DFT results

HfZrSe<sub>2</sub>Te<sub>2</sub> [Pm, no. 6] was studied in rVV10, where its incompressibility equals 31 GPa.